Computed values

tetragonal (P42/nmc) ZrO2 with Ce on 12.5% of the cation sites (clamped to the polar phase's (111) plane at -2% biaxial strain, in its own lowest orientation, one quasi-random Zr28Ce4O64 cell) was studied in r2SCAN+rVV10, where its density equals 6.290 g/cm3 and its effective polar phonon frequency equals 220 cm-1.
wurtzite GaN with Mg on 16.7% of the cation sites and Hf on 16.7% of the cation sites (stress-free, one quasi-random Ga32Mg8Hf8N48 cell) was studied in r2SCAN+rVV10, where its density equals 6.460 g/cm3, its effective polar phonon wavenumber perpendicular to c equals 532 cm-1 and its effective polar-mode frequency along the c-axis equals 472 cm-1.
Within rev-vdW-DF2, solid Pd(C12H28NP2Te2)2 (C12H28NP2Te2 has SMILES CC(C)P(=[Te])(N=P([Te-])(C(C)C)C(C)C)C(C)C) (P$\bar{1}$ molecular crystal with 1 formula unit in the primitive unit cell) is found to have a density of 1.993 g/cm3.
solid In(CH2tBu)(acac)(Me) (CH2tBu has SMILES CC(C)(C)[CH2-]) (molecular crystal in the P21/c structure, primitive cell of 4 formula units) was studied in rev-vdW-DF2, where its density equals 1.566 g/cm3, its unit-cell length along the unique axis equals 7.295 Å and its lowest zone-center optical phonon frequency equals 28 cm-1.